Within DD-r2SCAN, Hf-site W neighboring Hf-site Si in monoclinic hafnium(IV) oxide (M_tot = 1 μ_B at q = -1, M_tot = 2 μ_B at q = -2, metastable state at q = -1) (remark: may be a broken-symmetry spin state; a lower electronic state was found; such barriers missed their lab check, and real ones can be far lower) is found to have a classical barrier to electron trapping by the defect in charge state -1, from configuration-coordinate curves of 0.00 eV and a Marcus barrier for electron capture in charge state -1 of 0.00 eV. Within DD-r2SCAN, Ga-site Re in monoclinic gallium sesquioxide (Ga site, CN = 6 (O), d_avg = 2.00 Å, M = 2 μB (q = +2), 3 μB (q = +1)) (remark: the carrier changes its orbital on the way; such barriers missed their lab check, and real ones can be far lower) is found to have a classical barrier to electron trapping by the defect in charge state +2, from configuration-coordinate curves of 1.14 eV and a Marcus barrier for electron capture in charge state +2 of 1.19 eV. Within DD-r2SCAN, Zr-site Pt in monoclinic zirconium(IV) oxide (N↑ − N↓ equivalent to 1 μB at q = +1 and 0 μB at q = 0) (remark: the host also self-traps holes; from an extrapolated curve; such barriers missed their lab check, and real ones can be far lower) is found to have a height of the crossing point above the initial-state minimum in the configuration coordinate diagram, hole capture at q = 0 of 0.04 eV. A vacant N site neighboring Ga-site Mn in GaN (gallium mononitride) (M_tot = 4 μ_B at q = +1, M_tot = 5 μ_B at q = 0, metastable state at q = +1) was studied in HSE06 (remark: from an extrapolated curve; such barriers missed their lab check, and real ones can be far lower), where its height of the crossing point above the initial-state minimum in the configuration coordinate diagram, hole capture at q = 0 equals 0.03 eV. A vacant O site neighboring Zr-site La in ordered Hf₀.₅Zr₀.₅O₂ [Pc, #7] (O site, CN = 1 Hf + 2 Zr, ⟨d⟩ = 2.11 Å, M = 1 μB (q = -2) and 0 μB (q = -3)) was studied in HSE06 (remark: one charge is never the lowest (negative U); such barriers missed their lab check, and real ones can be far lower), where its classical barrier to electron trapping by the defect in charge state -2, from configuration-coordinate curves equals 0.03 eV and its Marcus barrier for electron capture in charge state -2 equals 0.04 eV. Within HISS, N on O's site in θ-Al2O3 [C2/m] (on the O site with 3 Al neighbours at a mean 1.79 Å, net spin 1 μB at charge 0 and 0 μB at charge -1, in a metastable form at charge -1) (remark: such barriers missed their lab check, and real ones can be far lower) is found to have a classical barrier to electron trapping by the defect in charge state 0, from configuration-coordinate curves of 1.01 eV, a Marcus barrier for electron capture in charge state 0 of 1.03 eV, a height of the crossing point above the initial-state minimum in the configuration coordinate diagram, hole capture at q = -1 of 1.37 eV and a hole capture barrier from Marcus theory (initial charge state -1) of 1.24 eV.